Calculated properties

1. gaseous Fe(NO)2, name: dinitrosyliron: B2GP-PLYP-D3(BJ)//ωB97X-D3(BJ) (remark: not checked against measurements; not a one-electron transition, so may not be a spectrum's first strong band) VIE 9.08 eV
2. amorphous Ta2O5, reaction Ta-O + NH3 → Ta-NH2 + H-O of one molecule with one Ta-O bond, at one 2.04 Å bond picked for a low transition state, with the attacked Ta bonded to 6 O, and the leaving O to 2 Ta at an angle of 159° to the bond, in the product: r2SCAN+rVV10 (remark: a learned potential made the glass; other bonds change too; the attacked bond doesn't fully break) Bader effective charge of the Ta being attacked 2.95 e, Bader charge on the leaving O atom -1.27 e, partial charge (Bader) on the molecule's N -1.40 e, Bader effective charge of the H atom that undergoes transfer 0.65 e
3. bare Si(001)-2×1 surface, reaction SiH2Cl2(g) → SiHCl2* + H* (dissociative adsorption; SiHCl2 goes to the P atom and H to the Si atom) at the two atoms of one dimer (bare Si and bare P), 2.36 nm² cell: r2SCAN+rVV10 (remark: not checked against measurements) ΔE_ads before reaction (negative if bound) -0.46 eV, reaction energy relative to the separated reactants -1.53 eV
4. W6 adsorbed on the fluorinated α-Al2O3(0001) surface with 15.3 bridging F atoms per nm², lowest form found, unreacted with the surface: r2SCAN+rVV10 (remark: this method missed its lab check; rests on an intact structure that is metastable against reacting with the surface) binding energy per atom relative to isolated adatoms (positive = bound) 4.15 eV, per-atom energy with the bulk metal as zero 4.04 eV, binding energy per atom relative to free atoms (positive = bound) 4.31 eV, energy to split into supported clusters of 4 and 2 atoms 7.88 eV, energy to split into supported clusters of 3 and 3 atoms 8.67 eV